{"compound": "magnesium sesquicarbide (Mg2C3)", "space_group": "C2/m, monoclinic", "system": "(010)-oriented surface, 7.0 Å thick", "method": "HSE06", "IP [eV]": 4.52}
{"compound": "MoW8Nb2", "space_group": "C2/m, monoclinic", "method": "HSE06", "remark": "doubtful: it includes the strain energy of another functional's geometry", "heat of formation [eV/atom]": -0.05}